First-principles data

| formula | case | functional | restoring force on Mo at 107.24 fs [eV/Å] | restoring force on Mo at 132.96 fs [eV/Å] | restoring force on Mo at 164.48 fs [eV/Å] | restoring force on Mo at 200.41 fs [eV/Å] | restoring force on Mo at 242.41 fs [eV/Å] |
|---|---|---|---|---|---|---|---|
| adsorbate-free Mo(211) | recoil ejection of Mo from the surface, 0 K, 0.97 nm² cell, one trajectory: Mo kicked outward along the normal with 9.333 eV, 12 Mo-Mo bonds to the surface, 1.05 Å below the topmost atom | r2SCAN molecular dynamics | 1.77 | 1.35 | 0.91 | 0.54 | 0.25 |